Relaxed structures from a DFT study of an O vacancy near the interface of Al2O3 on In-terminated InP(001)

They can include metastable forms and reference structures, such as a clean host or a free molecule. Learned potentials proposed many of the starting structures, and made any amorphous part.

A periodic cell (Al58H2In56O97P48, charge +2), relaxed in r2SCAN:
261
Lattice="11.8136 0 0 0 11.8136 0 0.3338 0.4991 31.6408" pbc="T T T"
In 6.414 5.711 -0.003
In 0.496 0.088 0.124
O 7.911 10.791 0.074
In 11.444 6.34 0.201
In 8.974 3.074 0.253
In 2.742 3.377 0.286
In 6.073 11.75 0.465
In 2.962 9.02 0.959
In 8.929 9.235 1.023
P 4.519 4.775 1.58
P 7.376 1.739 1.698
P 10.283 4.67 1.735
P 1.544 1.716 1.818
P 1.347 7.398 1.836
P 7.29 7.476 1.764
P 10.652 10.789 1.907
P 4.526 10.582 2.04
In 8.952 0.317 3.243
In 11.826 3.194 3.212
In 5.882 3.259 3.161
In 3.047 6.074 3.255
In 8.816 6.093 3.288
In 0.066 9.102 3.345
In 2.964 0.318 3.389
In 5.962 8.965 3.401
P 4.531 1.762 4.74
P 1.539 4.615 4.7
P 7.363 4.626 4.747
P 10.355 7.58 4.712
P 7.493 10.56 4.684
P 10.362 1.784 4.758
P 4.405 7.576 4.805
P 1.554 10.56 4.804
In 5.997 0.221 6.182
In 11.837 0.251 6.204
In 3.003 3.178 6.227
In 8.876 3.209 6.247
In 5.934 6.115 6.248
In 11.877 6.124 6.178
In 8.925 9.086 6.21
In 3.001 9.104 6.297
P 1.52 1.704 7.68
P 7.432 1.695 7.698
P 4.46 4.649 7.707
P 10.391 4.677 7.676
P 1.505 7.602 7.694
P 7.426 7.624 7.671
P 4.512 10.591 7.691
P 10.383 10.571 7.675
In 8.919 6.162 9.146
In 3.005 0.238 9.16
In 8.919 0.225 9.168
In 5.954 3.181 9.167
In 11.858 3.186 9.155
In 2.993 6.136 9.166
In 5.964 9.096 9.169
In 11.846 9.093 9.157
P 4.474 1.718 10.634
P 10.4 1.7 10.636
P 1.502 4.682 10.629
P 7.442 4.682 10.61
P 4.492 7.596 10.627
P 10.391 7.614 10.642
P 1.504 10.58 10.617
P 7.445 10.563 10.638
In 2.965 9.063 12.041
In 11.86 0.225 12.142
In 5.988 0.263 12.087
In 2.988 3.211 12.075
In 8.932 3.216 12.07
In 5.987 6.144 12.122
In 11.859 6.144 12.136
In 8.909 9.078 12.108
P 4.467 10.54 13.447
P 7.462 1.77 13.547
P 1.506 1.778 13.57
P 10.393 4.648 13.607
P 4.483 4.654 13.563
P 1.518 7.641 13.604
P 7.493 7.584 13.626
P 10.351 10.55 13.603
In 3.045 0.246 14.874
In 5.977 9.161 14.937
In 8.912 0.295 15.034
In 5.946 3.18 15.043
In 3.005 6.123 15.016
In 11.842 3.199 15.131
In 8.95 6.073 15.141
In 11.774 9.032 15.093
P 1.443 10.726 16.336
P 4.625 1.491 16.434
P 4.613 7.571 16.424
P 7.258 10.775 16.43
P 10.41 1.653 16.614
P 7.429 4.573 16.617
P 1.551 4.715 16.558
P 10.483 7.454 16.711
In 2.983 9.105 17.437
In 8.784 9.11 17.471
In 3.03 2.964 17.614
In 6.32 6.416 17.944
In 0.361 0.452 18.081
In 8.852 2.996 18.111
In 6.017 0.365 18.405
In 0.44 6.179 18.403
O 1.493 7.948 18.351
O 7.279 8.1 18.576
O 1.532 2.02 18.782
O 7.743 1.425 19.101
O 4.385 3.37 19.155
H 9.609 4.031 19.275
O 2.668 10.139 19.303
O 8.594 10.231 19.302
O 3.363 6.09 19.739
Al 1.307 8.989 19.735
O 4.292 0.697 19.77
O 5.609 10.266 19.8
O 0.702 4.6 19.863
Al 7.104 9.304 19.861
Al 4.539 4.876 19.991
O 6.047 5.83 19.984
O 11.408 9.334 19.984
O 11.532 11.761 19.992
Al 1.12 2.931 20.218
Al 10.079 10.63 20.23
Al 3.95 10.85 20.306
O 11.699 6.948 20.6
Al 4.316 2.274 20.695
Al 7.942 1.458 20.889
O 11.403 2.443 20.992
O 6.206 2.246 21.076
O 2.221 8.357 21.134
O 9.497 0.431 21.223
O 2.583 2.998 21.227
Al 3.072 6.859 21.24
Al 0.458 5.508 21.337
O 7.092 8.266 21.363
Al 6.125 6.761 21.534
Al 10.927 8.325 21.464
Al 11.394 0.732 21.634
O 4.729 4.109 21.608
O 9.518 9.542 21.553
O 8.534 3.073 21.662
Al 6.674 3.785 21.993
O 3.135 10.675 22.002
Al 10.27 3.253 22.107
O 2.075 5.663 22.157
O 7.288 12.087 22.167
O 4.214 1.269 22.338
O 10.926 4.89 22.317
O 4.519 6.984 22.254
O 1.201 0.946 22.483
O 6.946 5.522 22.522
Al 3.083 4.147 22.608
O 9.814 7.382 22.639
Al 8.396 8.569 22.603
Al 2.079 9.281 22.647
Al 5.887 1.204 22.746
O 0.262 9.015 22.688
Al 2.808 0.372 22.928
Al 8.968 11.485 22.872
O 10.848 11.458 23.072
O 10.99 2.464 23.53
O 6.506 2.86 23.482
Al 10.267 5.969 23.574
O 1.68 3.706 23.801
O 8.499 9.992 23.775
Al 0.967 2.053 23.917
O 2.751 8.155 23.861
Al 11.649 10.2 23.938
O 8.979 1.081 24.034
O 4.168 4.861 23.974
O 7.658 7.731 24.084
Al 7.386 6.007 24.193
Al 3.818 6.718 24.184
O 1.616 10.384 24.251
Al 7.525 1.823 24.418
O 8.967 5.1 24.4
O 6.176 0.685 24.539
O 2.693 1.219 24.509
O 11.712 6.274 24.569
Al 1.184 5.051 24.885
Al 10.302 1.655 25.09
O 5.059 7.366 25.184
Al 8.694 8.867 25.155
Al 2.281 9.099 25.282
O 10.726 9.515 25.329
O 12.034 1.354 25.398
Al 5.092 4.382 25.376
O 6.768 4.869 25.4
O 2.539 5.974 25.497
O 9.543 7.392 25.754
Al 8.452 4.096 25.893
Al 11.378 7.571 25.866
Al 3.412 1.325 26.073
O 7.642 2.422 26.062
O 4.786 2.712 26.14
O 10.097 3.246 26.05
Al 5.959 1.134 26.219
O 1.111 8.308 26.356
O 9.654 0.442 26.479
O 0.986 4.222 26.464
O 3.464 9.134 26.545
Al 5.09 8.298 26.671
O 4.563 12.022 26.747
O 8.471 9.632 26.751
Al 10.159 10.5 26.895
Al 0.593 0.907 27.022
O 4.52 5.131 26.968
Al 2.578 5.083 27.161
O 11.126 6.399 27.243
O 6.647 7.346 27.237
O 11.959 11.083 27.227
O 2.223 1.407 27.345
Al 11.355 3.564 27.291
Al 9.366 6.532 27.281
O 8.61 4.98 27.44
O 6.845 0.57 27.612
Al 8.471 1.258 27.638
Al 2.409 8.115 27.719
Al 4.763 3.573 28.002
O 11.422 1.94 28.063
Al 7.596 8.729 28.089
Al 5.654 6.175 28.163
O 1.903 6.419 28.179
O 4.201 7.484 28.177
O 5.85 9.471 28.153
O 3.011 3.734 28.323
O 10.636 9.442 28.431
O 6.189 4.498 28.628
O 8.832 7.404 28.639
Al 5.259 12.09 28.596
O 8.661 2.666 28.71
Al 12.075 6.073 28.667
O 4.786 2.023 28.77
Al 12.079 10.333 28.813
Al 7.923 4.203 28.95
O 11.646 4.372 28.876
O 1.818 9.434 28.906
Al 2.953 1.865 28.975
O 9.165 12.066 29.064
O 3.545 11.854 29.272
Al 5.101 8.457 29.428
Al 10.59 1.22 29.494
O 8.206 9.46 29.626
Al 9.895 8.373 29.683
O 11.397 7.111 29.83
O 5.973 6.983 29.861
Al 2.905 10.422 29.948
O 11.734 11.692 29.921
Al 7.975 11.132 29.991
O 6.287 11.736 30.055
O 1.662 2.116 30.17
Al 0.517 3.468 30.268
O 8.114 4.816 30.625
O 4.097 9.261 30.562
O 10.854 2.471 30.787
H 4.191 3.18 30.79
O 1.241 4.762 31.208
O 10.276 8.501 31.403
O 2.091 10.783 31.441

A periodic cell (Al58H2In56O97P48, charge +2), relaxed in r2SCAN:
261
Lattice="11.8136 0 0 0 11.8136 0 0.3338 0.4991 31.6408" pbc="T T T"
In 0.446 0.125 0.053
In 6.437 5.598 0.09
In 8.987 3.03 0.316
In 2.745 3.252 0.299
In 11.635 6.115 0.271
In 6.09 11.694 0.451
In 2.94 9.073 0.926
In 8.87 9.161 0.898
P 4.513 4.666 1.609
P 7.414 1.631 1.718
P 1.498 1.651 1.833
P 10.273 4.626 1.8
P 1.398 7.397 1.842
P 7.288 7.416 1.795
P 10.575 10.728 1.81
P 4.531 10.571 2.057
In 5.888 3.158 3.185
In 8.972 0.229 3.283
In 11.818 3.139 3.257
In 3.073 6.034 3.264
In 8.811 6.072 3.335
In 11.822 9.079 3.299
In 2.947 0.275 3.405
In 5.954 8.923 3.407
P 1.544 4.582 4.707
P 10.362 7.552 4.73
P 7.483 10.505 4.711
P 4.514 1.704 4.769
P 10.362 1.717 4.789
P 7.362 4.56 4.755
P 4.413 7.531 4.822
P 1.519 10.504 4.785
In 5.988 0.168 6.21
In 11.844 0.196 6.236
In 3.001 3.145 6.249
In 0.068 6.085 6.194
In 8.923 9.043 6.24
In 8.872 3.154 6.27
In 5.938 6.061 6.262
In 2.979 9.057 6.292
P 7.424 1.648 7.72
P 1.523 1.663 7.699
P 4.461 4.609 7.729
P 10.39 4.634 7.685
P 1.502 7.561 7.712
P 7.425 7.573 7.689
P 4.492 10.538 7.7
P 10.381 10.527 7.705
In 3.007 0.198 9.184
In 8.916 0.187 9.196
In 5.954 3.141 9.194
In 11.858 3.148 9.175
In 2.994 6.1 9.189
In 8.924 6.117 9.169
In 5.956 9.052 9.183
In 11.848 9.051 9.186
P 1.5 4.647 10.649
P 7.445 4.643 10.633
P 1.504 10.543 10.641
P 4.472 1.68 10.658
P 10.399 1.666 10.656
P 4.49 7.559 10.65
P 10.392 7.572 10.667
P 7.435 10.523 10.654
In 5.99 0.229 12.116
In 2.987 3.179 12.1
In 8.936 3.183 12.101
In 5.99 6.11 12.146
In 2.968 9.029 12.071
In 8.909 9.046 12.127
In 11.86 0.192 12.165
In 11.862 6.107 12.169
P 4.465 10.512 13.476
P 7.465 1.739 13.574
P 1.501 1.75 13.591
P 4.485 4.623 13.585
P 10.397 4.613 13.642
P 1.522 7.609 13.634
P 7.496 7.554 13.645
P 10.347 10.522 13.623
In 3.04 12.038 14.901
In 3.013 6.091 15.049
In 5.992 9.141 14.959
In 8.923 0.274 15.069
In 5.948 3.153 15.072
In 11.772 9.007 15.117
In 11.847 3.164 15.175
In 8.949 6.047 15.169
P 4.626 7.555 16.441
P 1.42 10.718 16.36
P 4.631 1.458 16.454
P 7.271 10.75 16.458
P 7.426 4.555 16.645
P 1.568 4.675 16.588
P 10.407 1.628 16.666
P 10.481 7.433 16.734
In 2.99 9.101 17.423
In 8.808 9.107 17.527
In 3.05 2.926 17.662
In 6.335 6.417 17.971
In 0.352 0.423 18.157
In 8.845 2.985 18.157
O 1.504 7.925 18.334
In 6.035 0.347 18.436
In 0.442 6.157 18.408
O 7.306 8.09 18.623
O 1.526 2.004 18.812
O 7.735 1.429 19.153
O 4.429 3.307 19.181
H 9.609 4.03 19.31
O 2.657 10.154 19.282
O 8.578 10.266 19.335
O 3.405 6.007 19.673
Al 1.291 9 19.689
O 4.314 0.682 19.783
O 5.599 10.233 19.811
O 0.707 4.597 19.89
Al 7.109 9.302 19.903
O 11.393 9.338 19.929
Al 4.598 4.818 20.001
O 6.087 5.801 19.998
O 11.516 11.778 20.087
Al 1.117 2.924 20.243
Al 10.068 10.653 20.275
Al 3.947 10.841 20.304
O 11.673 6.935 20.599
Al 4.352 2.232 20.753
Al 7.918 1.459 20.948
O 11.39 2.479 21.013
Al 3.064 6.823 21.132
O 2.221 8.329 21.062
O 6.215 2.208 21.171
O 9.488 0.481 21.313
O 2.582 2.95 21.256
Al 0.43 5.504 21.36
O 7.105 8.246 21.402
Al 10.925 8.329 21.439
Al 6.162 6.718 21.54
O 9.534 9.512 21.537
O 4.737 4.056 21.619
Al 11.353 0.792 21.73
O 8.493 3.093 21.73
O 3.13 10.664 21.978
Al 10.233 3.278 22.128
O 2.083 5.664 22.124
Al 6.655 3.714 22.166
O 4.51 6.972 22.159
O 7.274 12.002 22.166
O 4.243 1.183 22.374
O 10.913 4.906 22.383
O 1.193 0.929 22.538
Al 3.062 4.116 22.6
O 6.891 5.5 22.624
Al 8.419 8.598 22.625
O 0.281 9.079 22.616
Al 2.095 9.273 22.563
O 9.851 7.421 22.689
Al 5.917 1.103 22.82
Al 8.913 11.616 22.993
Al 2.805 12.156 22.983
O 10.795 11.523 23.193
O 10.945 2.393 23.49
O 6.436 2.701 23.624
Al 10.254 6.006 23.638
O 1.623 3.74 23.806
O 2.776 8.118 23.756
O 8.535 10.045 23.784
Al 0.981 2.066 23.944
O 4.133 4.848 23.881
Al 11.686 10.233 23.9
Al 3.819 6.658 23.953
O 7.711 7.796 24.134
O 8.785 1.185 24.183
O 1.666 10.372 24.201
Al 7.292 6.091 24.294
O 2.73 1.256 24.54
O 8.934 5.204 24.474
O 6.151 0.403 24.64
O 11.713 6.328 24.637
Al 7.273 1.769 24.83
Al 1.196 5.097 24.901
O 5.229 6.94 24.984
Al 10.26 1.718 25.095
Al 8.819 8.941 25.14
Al 2.27 9.023 25.182
O 10.82 9.52 25.313
O 12.025 1.47 25.43
Al 5.015 4.727 25.408
O 2.61 5.985 25.449
O 6.776 4.854 25.477
O 9.554 7.454 25.845
Al 8.479 4.164 25.948
Al 11.401 7.656 25.921
Al 3.593 1.548 26.047
O 10.156 3.356 26.026
O 4.527 3.117 26.14
Al 5.985 11.303 26.145
O 7.743 2.513 26.322
Al 5.225 8.137 26.339
O 3.582 8.919 26.281
O 1.161 8.37 26.373
O 6.225 9.59 26.358
O 9.71 0.503 26.495
O 1.001 4.38 26.529
O 8.714 9.767 26.741
O 4.512 12.016 26.778
Al 10.314 10.605 26.904
Al 0.69 1.038 27.026
O 4.539 5.442 27.112
Al 2.641 5.194 27.154
O 12.058 11.195 27.224
O 2.31 1.59 27.309
Al 11.38 3.631 27.293
O 6.711 7.308 27.252
Al 9.373 6.627 27.388
O 11.152 6.591 27.385
O 6.862 12.068 27.547
Al 8.393 1.234 27.566
O 8.722 5.018 27.561
Al 2.597 8.259 27.7
Al 7.572 8.824 27.702
Al 4.782 3.746 27.895
O 11.451 2.02 28.077
O 2.071 6.573 28.165
O 4.475 7.905 28.233
Al 5.71 6.27 28.314
O 3.035 3.926 28.394
Al 5.221 0.574 28.532
O 10.807 9.507 28.495
O 6.263 4.549 28.616
Al 0.444 6.116 28.64
O 4.79 2.229 28.675
O 8.879 7.73 28.654
O 8.764 2.548 28.816
O 1.988 9.607 28.829
Al 0.396 10.484 28.827
Al 2.966 2.077 28.95
O 11.685 4.459 28.884
Al 7.966 4.128 28.978
O 9.071 11.928 29.001
O 6.837 9.581 29.134
O 3.569 12.054 29.29
Al 10.401 1.319 29.414
Al 10.306 8.232 29.617
Al 5.405 8.586 29.63
Al 7.631 11.136 29.706
O 11.699 7.114 29.908
Al 3.039 10.567 29.93
O 11.67 11.819 29.883
O 5.964 6.949 30.006
O 6.212 12.141 30.016
O 1.679 2.21 30.172
Al 0.482 3.494 30.258
O 4.268 9.464 30.588
O 8.136 4.742 30.66
O 10.826 2.505 30.779
H 4.217 3.039 30.836
O 1.245 4.747 31.255
O 10.19 8.402 31.317
O 2.078 10.819 31.366
O 7.952 10.878 31.418

A periodic cell (Al58H2In56O97P48, charge +2), relaxed in HSE06:
261
Lattice="11.8136 0 0 0 11.8136 0 0.3338 0.4991 31.6408" pbc="T T T"
In 6.387 5.71 0.01
In 0.495 0.075 0.136
O 7.885 10.756 0.083
In 11.424 6.355 0.21
In 8.962 3.082 0.259
In 2.728 3.376 0.302
In 6.075 11.736 0.482
In 2.954 9.022 0.942
In 8.916 9.217 1.026
P 4.516 4.757 1.6
P 7.381 1.727 1.706
P 10.282 4.668 1.74
P 1.536 1.704 1.824
P 1.346 7.405 1.839
P 7.288 7.458 1.784
P 10.639 10.768 1.914
P 4.519 10.567 2.046
In 5.886 3.243 3.173
In 11.822 3.186 3.216
In 8.952 0.306 3.253
In 3.04 6.071 3.257
In 8.818 6.081 3.301
In 2.962 0.308 3.393
In 5.957 8.956 3.407
In 0.061 9.095 3.356
P 4.524 1.752 4.745
P 1.533 4.612 4.701
P 10.353 7.573 4.721
P 7.486 10.552 4.689
P 10.361 1.775 4.762
P 7.363 4.615 4.755
P 4.402 7.567 4.808
P 1.55 10.555 4.808
In 5.992 0.214 6.187
In 11.836 0.245 6.209
In 2.998 3.174 6.226
In 5.932 6.107 6.249
In 11.874 6.117 6.184
In 8.92 9.08 6.214
In 8.876 3.198 6.251
In 2.998 9.095 6.296
P 1.518 1.7 7.681
P 7.429 1.688 7.699
P 4.457 4.643 7.707
P 10.388 4.668 7.678
P 1.503 7.595 7.695
P 7.423 7.616 7.672
P 4.507 10.582 7.692
P 10.38 10.565 7.676
In 8.916 6.153 9.145
In 3.003 0.232 9.157
In 8.916 0.219 9.168
In 5.952 3.175 9.165
In 11.857 3.182 9.156
In 2.993 6.13 9.166
In 5.961 9.089 9.167
In 11.845 9.088 9.155
P 4.471 1.712 10.629
P 10.397 1.696 10.633
P 1.502 4.676 10.629
P 7.439 4.675 10.609
P 4.489 7.592 10.626
P 10.388 7.61 10.636
P 1.503 10.575 10.615
P 7.441 10.557 10.635
In 2.965 9.061 12.04
In 11.86 0.223 12.134
In 5.983 0.258 12.081
In 2.987 3.203 12.072
In 8.928 3.209 12.067
In 5.985 6.139 12.117
In 11.859 6.144 12.128
In 8.907 9.072 12.102
P 4.463 10.541 13.447
P 7.456 1.763 13.541
P 1.507 1.771 13.568
P 4.483 4.648 13.556
P 10.391 4.649 13.594
P 1.518 7.637 13.599
P 7.488 7.582 13.62
P 10.351 10.547 13.591
In 3.043 0.243 14.88
In 5.972 9.158 14.93
In 8.907 0.283 15.02
In 5.945 3.178 15.036
In 3.007 6.117 15.006
In 11.841 3.203 15.114
In 8.952 6.073 15.128
In 11.777 9.038 15.081
P 1.438 10.728 16.341
P 4.627 1.493 16.435
P 4.607 7.57 16.414
P 7.258 10.766 16.423
P 1.554 4.707 16.548
P 10.397 1.661 16.586
P 7.427 4.579 16.604
P 10.486 7.455 16.691
In 2.971 9.096 17.427
In 8.777 9.095 17.458
In 3.029 2.959 17.617
In 6.312 6.414 17.938
In 0.335 0.476 18.061
In 8.833 2.982 18.093
In 6.023 0.358 18.402
In 0.449 6.176 18.389
O 1.495 7.94 18.353
O 7.274 8.093 18.564
O 1.522 2.025 18.773
O 7.729 1.424 19.104
O 4.373 3.369 19.16
H 9.59 4.002 19.265
O 2.708 10.107 19.302
O 8.614 10.206 19.285
Al 1.333 8.977 19.742
O 4.308 0.689 19.77
O 3.36 6.082 19.752
O 5.639 10.276 19.803
O 0.692 4.596 19.854
Al 7.12 9.293 19.854
Al 4.532 4.869 20.002
O 6.036 5.827 19.973
O 11.45 9.346 20.008
O 11.508 11.773 19.96
Al 1.121 2.932 20.215
Al 10.089 10.612 20.226
Al 3.971 10.843 20.307
O 11.703 6.943 20.588
Al 4.318 2.269 20.696
Al 7.942 1.46 20.894
O 11.409 2.437 20.998
O 6.207 2.252 21.079
O 2.232 8.349 21.145
O 9.489 0.416 21.218
O 2.584 2.997 21.224
Al 0.456 5.504 21.328
Al 3.074 6.848 21.252
O 7.098 8.251 21.354
Al 6.126 6.751 21.525
Al 10.947 8.318 21.464
O 9.526 9.504 21.524
Al 11.396 0.722 21.616
O 4.728 4.104 21.615
O 8.543 3.067 21.661
Al 6.68 3.781 21.996
O 3.14 10.675 21.998
Al 10.276 3.246 22.11
O 2.069 5.653 22.158
O 7.298 12.118 22.195
O 4.217 1.267 22.337
O 10.929 4.884 22.313
O 4.525 6.976 22.254
O 1.201 0.94 22.482
O 6.954 5.518 22.512
Al 3.082 4.145 22.608
O 9.833 7.373 22.641
Al 8.411 8.553 22.59
O 0.272 9.002 22.697
Al 2.086 9.28 22.65
Al 5.886 1.222 22.755
Al 2.81 0.372 22.926
Al 8.977 11.494 22.874
O 10.857 11.445 23.041
O 10.989 2.469 23.54
O 6.522 2.859 23.481
Al 10.276 5.961 23.575
O 8.513 9.984 23.746
O 1.689 3.694 23.804
Al 0.963 2.045 23.914
O 2.76 8.151 23.86
Al 11.653 10.198 23.928
O 4.166 4.866 23.977
O 8.998 1.066 24.056
O 7.682 7.728 24.08
Al 7.4 6.007 24.181
Al 3.826 6.719 24.187
O 1.621 10.374 24.245
Al 7.536 1.81 24.408
O 8.973 5.1 24.402
O 6.17 0.7 24.549
O 2.694 1.21 24.511
O 11.719 6.253 24.573
Al 1.195 5.037 24.884
Al 10.303 1.672 25.111
Al 8.733 8.878 25.138
O 5.059 7.369 25.189
Al 2.281 9.09 25.277
O 10.716 9.547 25.32
O 12.032 1.36 25.401
Al 5.091 4.407 25.384
O 6.77 4.879 25.388
O 2.541 5.97 25.498
O 9.57 7.399 25.75
Al 8.447 4.102 25.897
Al 11.395 7.537 25.869
O 7.644 2.429 26.046
Al 3.416 1.337 26.074
O 4.786 2.736 26.146
O 10.097 3.26 26.064
Al 5.968 1.172 26.226
O 1.106 8.308 26.349
O 9.656 0.457 26.507
O 0.987 4.229 26.468
O 3.459 9.128 26.542
Al 5.088 8.296 26.677
O 8.48 9.633 26.734
O 4.576 12.055 26.76
Al 10.164 10.51 26.89
Al 0.592 0.922 27.026
O 4.519 5.147 26.975
Al 2.573 5.095 27.162
O 6.643 7.347 27.246
O 11.959 11.099 27.232
O 2.224 1.417 27.343
Al 11.358 3.58 27.301
O 11.123 6.39 27.252
Al 9.364 6.542 27.276
O 8.596 4.999 27.439
O 6.845 0.608 27.626
Al 8.476 1.276 27.659
Al 2.407 8.126 27.719
Al 4.754 3.592 28.002
O 11.425 1.954 28.07
Al 7.598 8.74 28.073
O 5.851 9.466 28.141
Al 5.648 6.188 28.175
O 1.899 6.433 28.177
O 4.197 7.492 28.184
O 3.006 3.749 28.318
O 10.639 9.463 28.436
O 6.179 4.515 28.636
O 8.837 7.421 28.629
Al 5.262 12.134 28.606
O 8.653 2.696 28.702
Al 12.076 6.081 28.678
O 4.776 2.053 28.785
Al 12.081 10.352 28.813
O 11.656 4.381 28.885
O 1.821 9.456 28.898
Al 2.947 1.885 28.974
Al 7.911 4.223 28.954
O 9.158 12.103 29.099
O 3.551 11.876 29.272
Al 5.103 8.467 29.422
Al 10.601 1.233 29.503
O 8.205 9.479 29.603
Al 9.892 8.39 29.675
O 11.408 7.124 29.84
O 5.961 6.993 29.878
Al 2.913 10.44 29.936
O 11.736 11.702 29.93
Al 7.968 11.143 29.994
O 6.286 11.763 30.065
O 1.655 2.12 30.169
Al 0.515 3.471 30.279
O 8.091 4.815 30.641
O 4.098 9.275 30.552
O 10.842 2.49 30.791
H 4.167 3.202 30.789
O 1.239 4.753 31.229
O 10.251 8.492 31.398
O 2.098 10.791 31.431
